Calculated properties

Task: estimate the r2SCAN result for YCu₂O₄ (I4₁/a, no. 88).
Answer: magnetic moment per atom 0.1 Bohr magnetons per atom

Task: estimate the BEEF-vdW result for the (110) surface of Ti3Ru (Fm-3m) (8.8 Å film).
Answer: magnetic moment per atom 0.5 Bohr magnetons per atom